DFT results

Formula, Symmetry, Theory, Result
NiPtSi2, Pmn21, DFT-HSE06, density of states within about 0.4 eV of the Fermi level 0.223 states/eV per atom; shear modulus (Hill average) 81.72 GPa; Young's modulus (Hill average) 214.1 GPa; Poisson's ratio (Hill average) 0.310; longitudinal speed of sound in a polycrystal 5.572 km/s; transverse speed of sound in a polycrystal 2.924 km/s
Hf₇C₃, "R-3m, #166", HISS, density of states within about 0.4 eV of the Fermi level 0.390 states/eV per atom